Computed values

With HSEsol, we obtain for ScInSe3 (R3m) (on the lattice of YInSe3) a calculated E_gap of 1.4 eV.
With HSE06, we obtain for LiZrPdIn (P4/nmm) (remark: doubtful: it includes the strain energy of another functional's geometry) a ΔHf of -0.5 eV/atom.
Calculations on TiPdSi (P-62m) with TPSS yield a density of states within about 0.2 eV of the Fermi energy of 0.546 states/eV per atom.
With r2SCAN, we obtain for NiSbO2 (C222_1) (spins ferromagnetic) a calculated E_gap of 0.0 eV.